Calculated properties

| formula | space group | functional | result |
|---|---|---|---|
| chalcopyrite LiGaTe2 | - | PBE+D3(BJ) | volume per atom 29.0 Å³/atom |
| Sr2ZrSnO6 | C2/m | DFT (PBE) | lattice constant a 10.04 angstrom; lattice constant b 5.818 angstrom; lattice parameter c 5.835 angstrom; density 5.751 g/cc; average distance from each atom to its closest neighbor 2.174 angstrom; interaxial angle β in the conventional cell 125.4 degrees |